First-principles data

We ran r²SCAN+rVV10 on a shorted metal-ferroelectric-metal structure of Pca2_1 Hf0.5Zr0.5O2(001) with W(110) as top and bottom electrodes (thickness 8 cation planes, ordered alloy, bcc W electrodes strained onto the film, abrupt single-domain, P with respect to cubic fluorite, top interface with its first electrode layer replaced by Ti, P directed away from the top) (remark: not checked against measurements) and found that its out-of-plane electric field E_film (negative if opposed to the polarization P) is 5.0 MV/cm. We ran TASK on r²SCAN+rVV10 geometries on the Mo(110)/wz-Al0.67Sc0.33N(0001)/Mo(110) heterostructure under short-circuit conditions (8 cation planes thick, ordered alloy with zigzag chains of the rarer cation, bcc Mo strained to fit the film, single domain, with Y in place of all the outermost cations at its top interface, polarized toward the top interface) (remark: not checked against measurements; an interface reacted) and found that its out-of-plane electric field E_film (negative if opposed to the polarization P) is 4.7 MV/cm. When a shorted metal-ferroelectric-metal structure of Pca2_1 ZrO2(111) with Ru(0001) as top and bottom electrodes (6 cation planes thick, hcp Ru strained to fit the film, abrupt single-domain model, polarization counted from cubic fluorite, with 1/2 O removed for each outermost cation at its top interface, polarized toward the top interface) is calculated with LDA on r²SCAN+rVV10 geometries (remark: not checked against measurements), the out-of-plane electric field E_film (negative if opposed to the polarization P) is -0.8 MV/cm. When a short-circuited TiN(111)/Hf0.5Zr0.5O2(001)/TiN(111) capacitor with a polar Pca2_1 film and N-terminated electrodes (8 cation planes thick, ordered alloy, rock-salt TiN strained to fit the film, abrupt single-domain model, polarization counted from cubic fluorite, with 1 O added for each outermost cation at its top interface, polarized away from the top interface) is calculated with LDA on r²SCAN+rVV10 geometries (remark: not checked against measurements; an electrode reconstructed; sensitive to spin), the out-of-plane electric field E_film (negative if opposed to the polarization P) is 3.2 MV/cm.